{"compound": "third TS in the Ta-O bond-breaking reaction between HF2⁻(aq) and the Ta2O5 model cluster TaO(OH)2-OTaO(OH)2", "system": "2 further explicit waters, etchant at 1 mol/L, a path on which the metal first binds the new group; at this point: Ta-O breaks", "method": "ωB97M-V/SMD//B3LYP-D4", "Ta-O Wiberg bond order (bond to the leaving group)": 0.03, "intrinsic atomic orbital charge on the central Ta [e]": 2.00, "intrinsic atomic orbital charge on the leaving O [e]": -0.79}